Q³ α-cristobalite SiO2(101) surface (4.9 SiOH nm⁻²), band of the Si-O stretch of O bonded to Hf and Si (mixed with the Hf-O stretch of O bonded to Hf and Si; one mode per cell) at the reacting site before the step O-Hf(OMe)3* + H2S → O-Hf(OMe)2(SH)* + MeOH (earlier: Hf(OMe)4 monomer binds at O-H and loses OMe as MeOH), cell covering 1.6 square nanometres; rev-vdW-DF2 (remark: such values missed their lab check in r2SCAN+rVV10); ω_harm: 1009 cm^-1